Calculated properties

With r²SCAN+rVV10, we obtain for an N atom (in C8H25HfN4; bonded to 2 C and Hf; one of 3 alike) of reacted Hf(NMe2)4 (turned into C8H25HfN4 (with H from the slab, on N and O)) on aminated monoclinic HfO2(001) (bridging NH2: 3.8 nm⁻², bridging OH: 3.8 nm⁻²) (surface coverage 0.95 nm⁻²) (remark: the surface is metastable, as it has a lower form; other products may be lower) a shortest N-C bond distance of 1.44 Å, a d_max(N–C) of 1.45 Å, a bonded N–Hf distance of 2.08 Å and a z − z(top heavy atom of the adsorbate-free surface) of 2.6 Å. Calculations on an N atom (in C2H6NZr; bonded to 2 C and Zr) of the adsorbed product of the step O-H* + (O)2Zr(NMe2)2* → (O)3Zr(NMe2)* + HNMe2 (earlier: Zr(NMe2)4 binds at O-H and loses NMe2 as HNMe2, then the grafted group loses NMe2 as HNMe2 to another O-H) on monoclinic ZrO2(-111) hydroxylated to 4.5 bridged OH groups/nm² (surface coverage 0.75 nm⁻²) with r²SCAN+rVV10 (remark: the product may have lower forms) yield a shortest N-C bond distance of 1.44 Å, a d_max(N–C) of 1.45 Å, a bonded N–Zr distance of 2.05 Å and a z − z(top heavy atom of the adsorbate-free surface) of 2.8 Å. Calculations on an N atom (in C6H18N3Ti; bonded to 2 C and Ti) of the adsorbed product of the step Ti(NMe2)4 → Ti(NMe2)3* + NMe2* on pristine tantalum (110) substrate (surface coverage 0.81 nm⁻²) with r²SCAN+rVV10 (remark: the product may have lower forms) yield a shortest N-C bond distance of 1.44 Å, a d_max(N–C) of 1.45 Å, a bonded N–Ti distance of 1.90 Å and a z − z(top heavy atom of the adsorbate-free surface) of 3.8 Å.